Computed values

- Sr₂Ag₂ZrS₅ [C2/m], (010) facet, 7.7 Å thick layer: HISS ionisation energy 6.4 eV
- MgAcReO₆ [P312], (112̄0) facet, 7.9 Å thick layer: revTPSS ionisation energy 6.3 eV
- RbLi₂SbBr₆ [R3̄], (101̄0) facet, 7.9 Å thick layer: PBEsol ionisation energy 6.3 eV
- InSnCrF₆ [P3], 2D form, layer count 2: r2SCAN+rVV10 (remark: doubtful) ionisation energy 7.9 eV
- CsS₃ [P1̄], (010) facet, 9.1 Å thick layer: rSCAN ionisation energy 4.3 eV
- GaCl [C2/m], 2D form, 1L: HSE06+D3 ionisation energy 5.1 eV
- Cs₂ZrCl₄Br₂ [C2/m], (110) facet, 12.7 Å thick layer: HSE06 ionisation energy 6.9 eV
- In₂Te₅ [C2/m], 2D form, layer count 2: HSE06+D3 ionisation energy 5.3 eV
- Ge₃SSeTe [Cm], (010) facet, 4.0 Å thick layer: PBEsol ionisation energy 4.9 eV
- Ca₂BiF [P2₁/c], (001) facet, 6.9 Å thick layer: PBEsol ionisation energy 3.5 eV
- Ge₃Se₂Te [P2₁/m], (010) facet, 4.0 Å thick layer: PBEsol ionisation energy 5.1 eV
- InGaNAs [Cm], (010) facet, 3.7 Å thick layer: r²SCAN ionisation energy 5.5 eV
- IrPTe [Pca2₁], (010) facet, 6.1 Å thick layer: HSE06 ionisation energy 5.6 eV
- SrAuP [P6̄m2], (112̄0) facet, 8.5 Å thick layer: MS1 ionisation energy 3.3 eV
- Pb2CdSeTe2 [C2/m], (100) surface, 13.0 Å film: HSE06 ionisation energy 5.0 eV
- CaMnOS [Cmc2₁], (100) facet, 3.7 Å thick layer: HISS (remark: not the ground state; doubtful: the cells may differ in a second way, such as a distortion that only some of them made, so their differences needn't come from the stated change) ionisation energy 5.2 eV
- SrGeV₂O₈ [C2/m], (100) facet, 8.4 Å thick layer: HSE06 ionisation energy 7.4 eV
- PdNiF₆ [R3̄], (112̄0) facet, 7.4 Å thick layer: r2SCAN+rVV10 ionisation energy 8.7 eV
- CsFeGaF₆ [P312], (112̄0) facet, 10.8 Å thick layer: HISS ionisation energy 7.1 eV
- InGaWO₆ [P4̄2₁m], (100) facet, 4.7 Å thick layer: r²SCAN ionisation energy 7.8 eV
- InSbO3, Ge substituting for In in a sheet, 1 in 6: PBEsol ionisation energy 3.1 eV
- Na₃Ba₃PBi₂ [P6̄2m], (101̄0) facet, 21.7 Å thick layer: HSE06 ionisation energy 3.1 eV
- ordered In₀.₆Al₀.₄P [Cm], (010) facet, 6.1 Å thick layer: HSE06 ionisation energy 5.9 eV
- HfTeSe₄ [P2/m], 2D form, layer count 4: r2SCAN+D3(BJ) ionisation energy 5.7 eV